First-principles data

ordered Hf0.5Zr0.5O2 (Pc), Al_Zr-Ta_Hf complex, ferroelectric orthorhombic phase with alternating (001) planes of Hf and Zr, q = 0 by r²SCAN -> Bader effective charge of an individual O atom at a distance of 4.0 Å from the defect center -1.30 e, Bader effective charge of an individual Hf atom at a distance of 5.3 Å from the defect center 2.65 e
hydroxylated hexagonal La2O3(0001) surface at a coverage of 10.0 OH nm⁻², surface O atom (bonded to 5 La; 3.3 Å below the adsorbate-free surface's top heavy atom) beside reacted HCOOH (split into CHO2 (on La) and H (on O)), θ = 0.83 nm⁻² by r2SCAN on r2SCAN+rVV10 geometries (remark: one of several forms of this termination; the surface is metastable, as it has a lower form; other products may be lower; a little less sure, as it converged slowly) -> O Bader charge (core-hole state, incl. hole charge) -0.86 e